A defect pair of Sn replacing Zn and a Zn vacancy defect (Sn_Zn–Vac_Zn) in zinc monoxide (charge +2, spin 1, about Cs symmetry, nucleus: Zn with 4 O at 1.97 to 1.98 Å, 3.55 Å from the atom with the most spin, mean of 2 alike) was studied in HSE06, where its ⁶⁷Zn quadrupolar coupling constant C_Q equals -1.79 MHz, its electric field gradient asymmetry parameter equals 0.47, its Voronoi atomic spin population ρ equals -0.001 electrons, its p-projected spin magnetization within the atom's PAW sphere equals -0.001 electrons and its atomic d spin population ρ_d (PAW sphere) equals 0.001 electrons.